| Formula | System | Theory | Remark | Result |
|---|---|---|---|---|
| slab model of the monoclinic HfO2 (-111) surface (P21/c, free-standing, 6 cation layers) | 2×1 cell with bare faces: 2 Y substituted for Hf, 1 V_O, 87 Å² cell, dopant layer = 2nd cation layer from the surface | LDA on r2SCAN+rVV10 geometries | not checked against measurements; includes a move of the O vacancy to the surface | ΔE_sol (host + bixbyite Y2O3 → doped host + monoclinic HfO2) 0.440 eV per Y; E_vac offset change vs. undoped film (dopant-side face − far face) -0.31 eV |
| unsupported 6-cation-layer (111) slab cleaved from ferroelectric o-Hf0.5Zr0.5O2 (Pca21) | polar axis c, Hf and Zr in alternate planes, with 1 × (OH⁻ added on the positive face and H⁺ added on the negative face), doped with 2 Y for Hf and 1 O vacancy per 45 Å² cell, dopants in the middle layers | r2SCAN+rVV10 | not checked against measurements; the doped film is only metastable | ΔE_sol (host + bixbyite Y2O3 → doped host + monoclinic HfO2) 0.357 eV per Y |
| slab model of the monoclinic ZrO2 (-111) surface (P21/c, free-standing, 6 cation layers) | adsorbate-free, 2 Y substituted for Zr and 1 O removed per 44 Å² cell, Y one cation layer below the outermost | one-shot HSE06 on r2SCAN+rVV10 orbitals and geometries | not checked against measurements; includes a move of the O vacancy to the surface | ΔE_sol (host + bixbyite Y2O3 → doped host + monoclinic ZrO2) 0.182 eV per Y |